First-principles data

According to optB88-vdW//rev-vdW-DF2, the elementary step Si2H6_ad → 2 SiH3_ad on Mo(110) with a F precoverage of 10.7 × 10¹⁴ atoms/cm² (1.12 nm² surface supercell) (remark: the same calculation in rev-vdW-DF2 missed its lab check on clean surfaces' barriers; the layer rearranges into a higher form than its reference, and a lower one may exist; an adsorbed state may be short-lived; the layer has a lower arrangement that the search missed; only an estimate, as no saddle converged; further bonds break past the saddle) has an ETS − E(separately adsorbed products) of 3.13 eV.